DFT results

## In2YSi2 (space group I4/mmm)
r2SCAN results
mass per unit volume: 5.498 g cm⁻³
mean NN distance: 2.718 Å
length of lattice vector a: 4.151 Å
length of lattice vector c: 13.13 Å
mean distance between the indium site and the 8 closest atoms: 2.958 Å